compound  space group  functional  min. NN distance for Mo [angstrom]
NbMo  P2/m  r2SCAN  2.664